{"formula": "Cu substituting for Al at the Σ9 (221)[11̄0] symmetric tilt grain boundary in CsCl-type RuAl", "case": "substitutional at the most compressed Al site, one solute per 0.80 nm²", "xc": "DFT-r2SCAN", "remark": "not checked against measurements", "segregation energy relative to a substitutional site in bulk RuAl (negative = favorable segregation) [eV]": -0.12}